HSE06 hybrid DFT run on Hf3InN (Cmcm, #63) finished: enthalpy of formation = -0.91 eV per atom
BLYP+D3(BJ) run on ordered In0.4Al0.6P (Imm2, #44) (remark: doubtful: it includes the strain energy of another functional's geometry) finished: enthalpy of formation = -0.57 eV per atom
r2SCAN meta-GGA run on VZrTaO6 (P4_2nm, #102) finished: enthalpy of formation = -3.17 eV per atom
r²SCAN+rVV10 run on CaTlSeBr (R3m) finished: enthalpy of formation = -1.69 eV per atom